We ran PBEsol on neutral interstitial H (H_i) in orthorhombic AuAg14Zn in Amm2, #38 (calculated in a cell of 32 atoms) and found that its N(E) within ~0.4 eV of EF is 0.252 states/eV per atom.
When orthorhombic Nb3GaN in Cmcm, #63 is calculated with r2SCAN, the formation energy per atom is -0.8 eV per atom.